## AlCuAgTi (F4̄3m)
SCAN results
volume: 14.7 Å³/atom